{"compound": "monoclinic PdAu2Sn4", "space_group": "C2/m", "method": "HSE12s", "calculated band gap [eV]": 0.00}
{"compound": "tetragonal TiNb2Ga2", "space_group": "P4/mbm", "method": "r2SCAN+SOC", "calculated band gap [eV]": 0.00}
{"compound": "monoclinic YSc2In3Te6", "space_group": "C2/m", "method": "LDA", "calculated band gap [eV]": 0.00}
{"compound": "rhombohedral ScMoO2", "space_group": "R-3m", "system": "(10-10) slab, 3.5 Å thick film", "method": "HSE06", "calculated band gap [eV]": 0.00}
{"compound": "RbNa2SbO4", "space_group": "I222", "method": "HSE06", "calculated band gap [eV]": 4.45}
{"compound": "tetragonal SrIrBN", "space_group": "P4/nmm", "method": "HSE06", "calculated band gap [eV]": 0.00}
{"compound": "monoclinic HfZr2TiS4O4", "space_group": "C2", "method": "GW (G0W0 from r2SCAN)", "calculated band gap [eV]": 1.67}
{"compound": "NaBa2Sr2Ta3O12", "space_group": "Fmmm", "method": "B3PW91", "calculated band gap [eV]": 4.86}
{"compound": "Ru2CoCuAl4", "space_group": "P4mm", "system": "(110) surface, 6.3 Å film", "method": "HISS", "calculated band gap [eV]": 0.00}
{"compound": "In3GaNAs3", "space_group": "Cm", "system": "(010) surface, 8.1 Å film", "method": "HSE06", "calculated band gap [eV]": 1.36}
{"compound": "orthorhombic RhPt2B", "space_group": "Pmmn", "method": "SG4", "calculated band gap [eV]": 0.00}
{"compound": "tetragonal VNi5P", "space_group": "P4/mmm", "method": "r²SCAN", "calculated band gap [eV]": 0.00}